r²SCAN+rVV10 gives a shorted capacitor of polar (Pca21) Hf0.5Zr0.5O2 (001) between Ti-ended TiN(111) electrodes (8 cation planes thick, ordered alloy, rock-salt TiN strained to fit the film, single domain, polarization counted from cubic fluorite, with Al in place of all the outermost cations and 1/2 O removed for each outermost cation at its top interface, polarized away from the top interface) (remark: not checked against measurements; the film became distorted at an interface) a P⊥(mid-film)/P⊥(bulk) of 78 %.